crystal & symmetry & case & functional & result \\
\hline
GaAl4Sb5 & Imm2 & - & r2SCAN+rVV10 & specific heat cv at 298 K 0.291 kJ/(kg K) \\
Ni(VO)2(PO4)2·4H2O & I4/m & - & r2SCAN+U & phonon free energy Fph(50 K) 156 meV per atom; phonon free energy Fph(100 K) 155 meV per atom; phonon free energy Fph(200 K) 149 meV per atom; phonon free energy Fph(298 K) 138 meV per atom; phonon free energy Fph(600 K) 77 meV per atom; phonon free energy Fph(1000 K) -49 meV per atom \\
BeP2 & P21/c & electrons & HSE06+SOC & S (600 K, doping 1e+18 cm⁻³) -599 μV/K; S (600 K, doping 1e+19 cm⁻³) -402 μV/K; S (600 K, doping 1e+20 cm⁻³) -212 μV/K; S (600 K, doping 1e+21 cm⁻³) -73 μV/K \\
MgHg2Te3 & Cmc21 & - & r2SCAN and r2SCAN+rVV10 & refractive index for light polarized along the a axis 2.938; refractive index nb (E ∥ b) 2.961; n (E ∥ c) 2.982 \\